First-principles data

Crystal & Space group & System & Theory & Remark & Result \\
\hline
4H-SiC & - & Bi_Si defect, 4H structure, h site of the Si sublattice, defect charge +1, 1 × 10^20 defects per cm³, scattering by free carriers omitted, mean over directions & HSE06 (partly with r²SCAN force constants) + T-matrix and Boltzmann transport & the same calculation in r2SCAN missed its lab check on dopants that give free carriers; from a small supercell, whose images affect the defect strongly & LTC at 300 K with the defect modelled solely by its mass difference ΔM 139 W/(m K) \\
non-crystalline SiO2 with 4.1 surface OH groups per square nanometer & - & methoxytrimethylsilane adsorbed, surface cell area 1.45 nm² & transition-state theory on r²SCAN+rVV10 & not checked against measurements; one patch of a glass that a learned potential made; the slab has a lower form & Arrhenius E_des for intact molecular desorption at 250 °C 0.93 eV; lg(A/s⁻¹) for desorption of the undissociated molecule, T = 250 °C 18.2; base-10 logarithm of the rate constant for desorption of the intact molecule in s⁻¹ at 150 °C 7.0; base-10 logarithm of the rate constant for desorption of the intact molecule in s⁻¹ at 250 °C 9.2; base-10 logarithm of the rate constant for desorption of the intact molecule in s⁻¹ at 350 °C 10.6; base-10 logarithm of the rate constant for desorption of the intact molecule in s⁻¹ at 450 °C 11.6 \\
gas-phase ion-pair formation e⁻ + nOctSH → CH2CH2CH2CH2CH2CH2SH⁻ (rearranged) + C2H5⁺ + e⁻ & - & parent molecule: 1-octanethiol & r²SCAN-D4//ωB97X-D3(BJ) & not checked against measurements & thermodynamic threshold energy at 0 K 9.24 eV \\
Cu & #225 & Si_Cu + N_i defect complex, 3.30 Å pair in a 108-site cell, 3 host atoms common to both first shells, N–Cu coordination number 6 & r2SCAN meta-GGA & - & excess relaxation volume of the pair over the two separated defects combined 0.1 Å3; largest displacement among the host lattice atoms 0.16 Å; net Bader charge of silicon 0.11 e; nearest Si–Cu separation 2.45 Å; Si off-site displacement 0.12 Å; net Bader charge of nitrogen -1.21 e \\
CO adsorbed on Si-terminated tetragonal WSi2(112) & - & supercell area of 1.24 nm² & rev-vdW-DF2 & at best metastable in rev-vdW-DF2; lies above a mixture of thinner and denser layers in rev-vdW-DF2 & surface work function at 3.2 adsorbates/nm² 5.27 eV; adsorbate Bader charge, averaged over the adlayer, at 3.2 adsorbates/nm² -0.42 e \\
Si-doped t-ZrO2 (P42/nmc, 6.25% Si on cation sites) & - & coherent with the (001) plane of the polar phase at +1% biaxial strain, in its own most stable orientation, one SQS supercell (Zr30Si2O64) & r²SCAN+rVV10 & the tetragonal cell is distorted, and is tetragonal only on average & cell volume normalized per cation site 34.28 Å3; average in-plane stress (positive = tensile, negative = compressive) 4.1 GPa \\
amorphous InZnO_x (In/Zn = 1/5) & - & O atom (bonded to 4 Zn; 2.49 Å from the defect) at interstitial H (charge -1; as H on metal; nearest metals Zn at 1.6 Å, Zn at 1.9 Å, Zn at 2.4 Å, Zn at 2.4 Å and Zn at 2.9 Å) & HSE06 on r²SCAN geometries & such values missed their lab check; a learned potential made the glass; usually not the lowest form at this charge & ¹⁷O QCC (C_Q) 0.98 MHz \\
the gas-phase ion-pair formation e⁻ + SnF3(NH2) → SnF2(NH2)⁺ + F⁻ + e⁻ & - & - & ωB97M-V//ωB97X-D3(BJ) & not checked against measurements; a structure keeps a stray imaginary mode & thermodynamic threshold energy at 0 K 10.09 eV \\
aqueous equilibrium [WO2F(OH)2(H2O)]⁻ ⇌ [WO3F(OH)]²⁻ + H2O + H⁺ & - & - & ωB97M-V/SMD//B3LYP-D4 with no outer waters and a literature proton hydration energy & this method missed its lab check; the method's mean absolute error on like measurements is 4.1 log units & ionisation constant pKa at 25 °C 9.3; ΔG° of reaction at 25 °C 53.2 kJ mol⁻¹ \\
one additional O atom incorporated in an amorphous MoN matrix & - & 1 cell, minimum-energy site, neighbor distances d(Mo) = 2.07, 2.07, 2.15, 2.22 Å, excl. ZPE & RPBE on rescaled r²SCAN geometries & not checked against measurements; a learned potential made the glass & energy change per atom on dissolving from triplet O2 gas into the most stable site -2.12 eV \\
elementary step TiI4* → TiI3* + I* at the N/Ti-terminated (100) surface of TiN & - & - & optB88-vdW//rev-vdW-DF2 & this method puts whole depositions too far uphill; an adsorbed state has a lower form, perhaps behind a barrier & energy of reaction with all species adsorbed separately -1.34 eV \\
thermal ALD of Rh on Rh(111) from Rh(EtCp)(cod), then CH3CH2I, then H2 & - & doses: 10 Pa for 2 s then 100 Pa for 10 s then 100 Pa for 10 s, with 5 s purges, cod: 1,5-cyclooctadiene & a mean-field microkinetic model on rev-vdW-DF2 (worse than guessing on published processes) & this model missed its lab check; the model has no sink for the precursor's carbon, so any that stays limits growth; no growth of Rh, with solid C favoured; that may be false, as this functional puts deposition too far uphill & net areal density of Rh atoms added per cycle at 200 °C 0.00 atoms/nm² \\
glassy InGaZnO4 & - & 13 O atoms (those within 4 Å of the defect) at an O vacancy (charge 0; the missing O was bonded to 1 In, 1 Ga and 1 Zn; nearest metals Zn at 1.7 Å, Ga at 1.7 Å, In at 2.5 Å, Ga at 2.6 Å and In at 2.9 Å) & r2SCAN meta-GGA & not checked against measurements; a learned potential made the glass; includes a lasting rearrangement of the glass & mean O 1s binding energy shift in the initial-state approximation, relative to the same atoms without the defect -0.03 eV \\
an isolated pair of neutral Ru and Te atoms & - & lowest electronic state found, relative to the separate atoms & scalar-relativistic PBE0 & not checked against measurements & V(r = 1.4 Å) 45.96 eV; V(r = 1.5 Å) 28.53 eV; V(r = 1.6 Å) 17.20 eV; V(r = 1.8 Å) 5.066 eV; V(r = 2 Å) -0.396 eV; V(r = 2.2 Å) -2.476 eV \\
Pca2₁ ZrO2 with 3.12% Y on cation sites and 1.56% F on anion sites & - & relaxed lattice parameters and positions (zero stress), one Zr31YO63F SQS, no configurational averaging & r²SCAN+rVV10 & not checked against measurements & bulk modulus (Voigt–Reuss–Hill average) 209 GPa; isotropic aggregate shear modulus, (G_V + G_R)/2 107 GPa \\
third transition state in the aqueous cleavage of the Si-Si bond of Si(OH)F-Si on an edge of a ten-atom cage cut from silicon and capped with H, as on a (100) face (a cluster model of silicon) by HF & - & 3 further explicit waters, etchant at 1 mol/L, associative path; at this point: 2 H transfers & B3LYP-D4/C-PCM & - & Si–Si distance to the leaving group 4.173 Å; modulus of the imaginary frequency ω_i 668 cm-1 \\